CaHgBr₂ in R3̄m by PET-MAD-S 1.6 (machine-learned potential) (remark: without LO-TO splitting) -> highest Γ-point phonon frequency 240 cm-1